{"compound": "AlPtPdMg", "space_group": "F-43m", "method": "DFT-r2SCAN", "modulus of rigidity [GPa]": 40.0, "elastic modulus (E) [GPa]": 110, "Poisson's ratio ν": 0.38, "density [g/cc]": 9.90, "incompressibility K [GPa]": 153, "elastic anisotropy index Aᵁ": 4.8}